DFT results

Calculations on Ca3AlO (Pm-3m) (-1% uniaxial strain along [110]) with DFT-LDA yield a theoretical band gap of 0.0 eV.

With Stillinger-Weber (force field), we obtain for Hg3Se2Te2Zn (Cmm2, orthorhombic) a volume per atom of 29 A^3/atom.

Calculations on Ag2Ge2ScY (P3m1, trigonal) with DFT-LDA yield a volume per atom of 19 A^3/atom.

Calculations on CuGe2LaNi (I-4m2, tetragonal) with r2SCAN meta-GGA yield a volume per atom of 18 A^3/atom.

Calculations on BCu2InSe4 (I-4, tetragonal) with DFT (PBEsol) yield an electron effective mass of 0.08 m₀.

Calculations on AsPtSr (P-6m2, hexagonal) with r2SCAN meta-GGA yield a basal-plane resistivity due to electron-phonon scattering at 300 K of 24.63 μΩ-cm, a phonon-limited resistivity along the c axis at 300 K of 211.1 μΩ-cm, a λ of 0.706 and an electron MFP at 300 K of 4.292 nm.

Calculations on SnGeSeTe (R3m) (+1.5% biaxial strain in the (0001) plane) with r2SCAN meta-GGA yield a volume per atom of 29 A^3/atom.

Calculations on Hf2TiSSe5 (Cm) with HSE06+D3(BJ) yield a heat of formation of -1.5 eV per atom.

Calculations on Si7Sn3 (Imm2, orthorhombic) with PET-MAD-S 1.6 (machine-learned potential) yield a heat of formation of 0.1 eV per atom.

Calculations on Y6Ge3Se2S (C2/m) (-0.75% biaxial strain in the (001) plane) with SevenNet-l3i5 (machine-learned potential) yield a volume per atom of 25 A^3/atom.

Calculations on 3R-tungsten disulfide (R3m, rhombohedral) (+3% biaxial strain in the (0001) plane) with DFT-LDA yield an elastic strain energy of 28.02 meV per atom and an avg. in-plane stress (+ = tension) of 8.553 GPa.

With HSE12s, we obtain for Ba2Sr2ZnCd (Amm2) a DOS within ~0.4 eV of EF of 0.891 states/eV per atom and a maximum zone-centre phonon frequency ω_max of the modelled cell of 102.0 cm⁻¹.

With r2SCAN meta-GGA, we obtain for GeSi5Sn2 (P3m1, trigonal) (+0.8% biaxial strain in the (0001) plane) (remark: without LO-TO splitting) a maximum zone-center phonon frequency (no LO-TO splitting) of 458 cm⁻¹.

With DFT (PBEsol), we obtain for GeInTe2 (R-3m, rhombohedral) (+1% uniaxial strain along [1-100]) a volume per atom of 27 A^3/atom.

With r2SCAN meta-GGA, we obtain for H6OsTh (R-3m, rhombohedral) (at 6 GPa) a ΔV/V0 of -4.990 %.

Calculations on Ge2LaSc (Amm2, orthorhombic) with AM05 yield a DOS within ~0.2 eV of EF of 0.754 states/eV per atom and a Fermi velocity averaged over the Fermi surface of 2.967 10⁵ m/s.